Simulation summary

Task: estimate the the study of a defect (r2SCAN+rVV10, against HSE06's band edges) result for the Hᵢ defect in Al₂SbAs (space group P-4m2).
Answer: ΔHf of the defect at EF = E_VBM + Eg/2 in its most favorable growth limit 1.77 eV

Task: estimate the the study of a defect (r2SCAN, against HSE06's band edges, with one trapped carrier's self-interaction removed) result for N on O's site in Tl2TiO3 (space group Pnma).
Answer: ΔHf of the defect at EF = E_VBM + Eg/2 in its most favorable growth limit 2.99 eV